Simulation summary

## tetragonal MgLaPd2Zn (space group I-4m2), V_Mg^0 defect, 25-atom host supercell, chemical potentials taken from the elemental phases
r2SCAN results
formation enthalpy: 1.5 eV

## rhombohedral Ni2CuAl5 (space group R3m), V_Ni^0 defect (12-fold site), 32 atoms/cell
HISS results
DOS near EF (about ±0.4 eV): 0.273 states/eV per atom

## hexagonal Ga2SeS (space group P-6m2), Hg_Ga defect (site 2 of 4), substitution level 1/24
r2SCAN+rVV10 results
remark: doubtful
total magnetic moment per cell: 0.125 Bohr magnetons
largest single-site spin moment (m_max): 0.012 Bohr magnetons

## Ta4NbC4 (space group I4/m), (001) surface, 6.7 Å film
PBEsol results
remark: doubtful
DOS near EF (about ±0.2 eV): 0.378 states/eV per atom

## ScIn4N5, (100)-oriented film, approx. thickness: 7 Å, orientation: {310} (parent cubic basis), substitution: Al for outermost In
PBEsol results
IP: 4.9 eV

## LiAgCl2 (space group P-4m2)
HSE06 results
unit-cell edge length a: 4.053 Å
unit cell dimension c: 5.831 Å

## orthorhombic Ag2SnS2Se (100) surface (space group Cmc21), 18.3-Å-thick slab
HISS+SOC results
calculated lowest direct bandgap: 1.964 eV

## tetragonal SrGeP2 (space group I-42d), La_Sr defect, substitution level 1/8
r2SCAN results
unit-cell edge length a: 6.964 Å
unit cell dimension c: 7.978 Å
average nearest-neighbor distance at the 4-coordinate dopant site: 3.002 Å
relative change in volume per atom: -0.530 %

## LiBi (space group P4/mmm)
r2SCAN+SOC results
remark: doubtful: it includes the strain energy of another functional's geometry
formation energy from the elements: -0.4 eV atom⁻¹

## brownmillerite Ca2Al2O5, Pd_Ca defect, 6.25% Pd doping
PBEsol results
total magnetic moment per cell: 2 Bohr magnetons
largest single-site spin moment (m_max): 1.194 Bohr magnetons

## LaYAuZn (space group F-43m), neutral Au-on-Zn antisite, 32-atom cell
HSE06 results
DOS near EF (about ±0.4 eV): 0.623 states/eV per atom

## rhombohedral Y8SiAs4S3 (space group R-3m), V_As^0 defect (site 2 of 2), 32 atoms/cell
PBEsol results
DOS near EF (about ±0.4 eV): 0.317 states/eV per atom

## YPdTl (space group P31m)
PBEsol results
DOS near EF (about ±0.4 eV): 0.613 states/eV per atom

## trigonal HgGaTeI (space group P3m1), 2D sheet, 3-layer stack
HSEsol results
remark: doubtful
IP: 4.8 eV

## Au2Zn2In (space group I4/mmm), Pb substituting for In, 1 in 5
PBEsol results
substitution energy: 0.0 eV

## chalcopyrite AgAlTe2, Cr_Al defect, substitution level 1/10
r2SCAN results
total magnetic moment per cell: 3 Bohr magnetons
largest single-site spin moment (m_max): 3.534 Bohr magnetons

## triclinic RbNbI4Cl2 (space group P-1)
AM05 results
harmonic mean of the directional hole effective masses: 0.461 m₀

## Ca2IrNi4Sb3 (space group C222), Ag substituting for Ni (site 3 of 3), 1 in 12
r2SCAN+rVV10 results
DOS near EF (about ±0.4 eV): 0.743 states/eV per atom

## β-WP2, Zr_W defect, substitution level 1/12
HSE06 results
DOS near EF (about ±0.4 eV): 0.130 states/eV per atom

## monoclinic GdNbO4 (space group C2/c)
TM results
largest single-site spin moment (m_max): 6.752 Bohr magnetons

## monoclinic Sc2Au2Zn3 (space group C2/m), V_Sc^0 defect, 28-atom host supercell, chemical potentials taken from the elemental phases
PET-OMat-S (machine-learned potential) results
formation enthalpy: 2.5 eV

## tetragonal MnCu3Al4 (space group P4/mmm), V_Al^0 defect (14-fold site), 32 atoms/cell
TM results
DOS near EF (about ±0.4 eV): 0.335 states/eV per atom
spin polarization P close to the Fermi level: -4.45 %
total magnetic moment per cell: 10.97 Bohr magnetons
largest single-site spin moment (m_max): 2.740 Bohr magnetons

## monoclinic In2Ga2Se3Te (space group Pm)
PET-OMAD-S+D3(BJ) (machine-learned potential) results
polycrystalline shear modulus in the Voigt-Reuss-Hill approximation: 18.56 GPa
E_Hill: 47.48 GPa
ν (Hill average): 0.279

## monoclinic Pb2ZrTiO6 (space group Cm), V_Zr^0 defect, 40-atom host supercell, chemical potentials taken from the elemental phases
PBEsol results
formation enthalpy: 13.8 eV